First-principles data

Crystal  Space group  Case  Method  Remark  Result
amorphous In-Ga-Zn-O (In:Ga:Zn = 1:4:1)  -  O atom (bonded to 2 In and 1 Ga; 3.50 Å from the defect) at an O vacancy (charge +2; the missing O was bonded to 2 Ga and 1 Zn; nearest metals Zn at 2.0 Å, Ga at 2.3 Å, Ga at 2.6 Å, In at 3.0 Å and Ga at 3.7 Å)  LAK on r2SCAN geometries  such values missed their lab check; a learned potential made the glass; includes a lasting rearrangement of the glass  quadrupole coupling C_Q of ¹⁷O 5.63 MHz
diamond (carbon)  -  substitutional N, N↑ − N↓ equivalent to 1 μB at q = 0 and 0 μB at q = -1  r²SCAN  such values missed their lab check  emission width at 0 K (hole capture at charge -1) 0.35 eV
corundum (aluminum oxide)  -  Y-for-Al substitution paired with a Zr-for-Al substitution, charge -1, spin 1, about C1 symmetry, nucleus: Al with 6 O at 1.84 to 2.02 Å, 3.55 Å from the atom with the most spin  PBEsol on HSE06 geometries  the isotropic part lacks core polarization  isotropic ²⁷Al hyperfine coupling a 13.1 MHz; axial ²⁷Al hyperfine coupling b (A∥ = a + 2b) 0.65 MHz
polar orthorhombic (Pca21) Hf0.5Zr0.5O2 with N on 1.56% of the anion sites and F on 1.56% of the anion sites  -  stress-free, one quasi-random Hf16Zr16O62NF cell, uniform polarization reversal with oxygen crossing the cation planes, through Pbcm  r2SCAN+rVV10  -  volume per cation site (at the transition state) 32.82 Å³; theoretical band gap (at the transition state) 4.24 eV
low quartz (silicon dioxide)  -  Ga-for-Si substitution paired with a N-for-O substitution, minimum-energy configuration at every charge state  r²SCAN  its two charges lie on unlike sites or axes; not checked against measurements  transition level above valence band (+1/0) 0.84 eV
clean rutile SnO2(110) surface  -  reaction Sn* + CH3SH(g) → Sn(SCH3)* + H* (on O) at a top Sn atom (originally bonded to 5 O), cell area 1.29 nm²  rev-vdW-DF2//r2SCAN+rVV10  not checked against measurements; sensitive to the slab's thickness  reaction energy of the ligand's uptake -2.01 eV
gallium(III) nitride  -  Li-for-Ga substitution paired with a P-for-N substitution, charge -1, spin 1/2, about C3v symmetry, nucleus: P with 3 Ga at 2.24 Å and 1 Li at 2.37 Å, part of the defect and with the most spin  PBEsol on HSE06 geometries  -  net spin on the atom (in its Voronoi cell) 0.417 electrons
6.25 cat.% La-doped tetragonal HfO2 (P42/nmc) with 1.56% compensating plus 3.12% uncompensated vacancies on the O sites  -  zero external stress, random alloy modelled by one Hf30La2O61 SQS  HSE06 on r2SCAN+rVV10 geometries  the same calculation in r2SCAN+rVV10 missed its lab check; the tetragonal cell is distorted, and is tetragonal only on average  energy relative to the polar Pca21 phase 19.2 meV per formula unit
amorphous In-Ga-Zn-O (In:Ga:Zn = 2:1:3)  -  O atom (bonded to 4 Zn; 3.23 Å from the defect) at an O vacancy with one H 3.6 Å away (charge -1; as H on metal; the missing O was bonded to 1 In, 2 Ga and 1 Zn; the metals nearest to the vacant site are Ga at 1.3 Å, In at 1.7 Å, Zn at 2.7 Å, Ga at 3.1 Å and Zn at 3.3 Å)  LAK on r2SCAN geometries  such values missed their lab check; a learned potential made the glass; metals trap two of the electrons, and in HSE06 such forms are almost never as stable as charge +1  quadrupole coupling C_Q of ¹⁷O 2.39 MHz
a-GaZnO (Ga:Zn = 1:1)  -  O atom (bonded to 1 Ga and 3 Zn at 1.94 to 2.15 Å), pristine, quenched model 8  r2SCAN with semicore states  such values missed their lab check; a learned potential made the glass  quadrupole coupling C_Q of ¹⁷O 2.42 MHz
Cl occupying the oxygen site in amorphous 4:1:1 In-Ga-Zn oxide  -  O site, original bond lengths Ga–O 2.00 Å, Zn–O 2.07 Å, In–O 2.27 and 2.30 Å, EF at the CBM, referenced to ½Cl2 and ½O2  r²SCAN  a learned potential made the glass; not checked against measurements; one site in one model  formation energy (charge +1) 0.75 eV
monoclinic zirconium dioxide  No. 14  F-for-O substitution paired with an Y-for-Zr substitution, charge -1, spin 1/2, on the O site with 3 Zr at a mean 2.09 Å, about C1 symmetry, nucleus: O with 4 Zr at 2.14 to 2.30 Å, 2.14 Å from the atom with the most spin  r2SCAN on HSE06 geometries  in a test radical the isotropic part was over 25% off the all-electron value  isotropic ¹⁷O hyperfine coupling a -4.22 MHz; axial ¹⁷O hyperfine coupling b (A∥ = a + 2b) -6.17 MHz
aqueous oxidation of the Si-P bond of SiH2(OH)-PH2 (a cluster model of phosphorus-doped silicon) by peracetic acid with HF  -  extra explicit H2O: 3, etchant: 1 M and preassociated, oxidation: multistep  r2SCAN-D4/SMD//B3LYP-D4  this method missed its lab check; the change with temperature is unreliable; a lower path may exist  log10 of the Eyring rate per bond in s⁻¹ (80 °C, 1 mol/L of preassociated etchant) 3.6
InAlP2 (P-4m2) at a substitutional C doping level of 1.4×10²¹/cm³ (12.5% of Al positions)  -  ordered alloy, periodic neutral dopants, undoped r2SCAN lattice parameters, site sym. m, w/o SOC  LAK on r2SCAN geometries  not checked against measurements; another form is close in energy, and other methods may prefer it; the valence band edge is ill-defined  shift on doping of the lowest level into which the valence band edge splits (majority spin) -0.184 eV; spectral weight of the lowest level into which the valence band edge splits (majority spin) 8 %; shift on doping of the second-lowest level into which the valence band edge splits (majority spin) 0.031 eV; spectral weight of the second-lowest level into which the valence band edge splits (majority spin) 45 %; shift on doping of the third-lowest level into which the valence band edge splits (majority spin) 0.223 eV; spectral weight of the third-lowest level into which the valence band edge splits (majority spin) 12 %
CF4 adsorbate on a clean AlN(10-10) substrate  -  intact molecule, surface coverage 1.08 nm^-2  r2SCAN+rVV10  -  net Bader charge on the adsorbate -0.05 e; vacuum level shift on adsorption -0.50 eV
anatase-phase TiO2 in which 3 Sb and 1 Li replace Ti atoms in a cell of 16 formula units  -  lowest-energy arrangement identified, zero stress, space group C2, ideal anatase setting with a ≤ b, monodomain, clamped (constant-strain) response at 0 K  r2SCAN+rVV10 with PBEsol's Born charges and ε∞  this method missed its lab check  permittivity between fields of ±1 MV/cm (along b) 35.9; polarization induced by 1 MV/cm (along b, in the stiffer sense) 3.08 μC/cm²; energy density stored at 1 MV/cm (along b, in the stiffer sense) 1.53 J/cm³; polarization induced by 1 MV/cm (along b, in the softer sense) 3.10 μC/cm²; energy density stored at 1 MV/cm (along b, in the softer sense) 1.55 J/cm³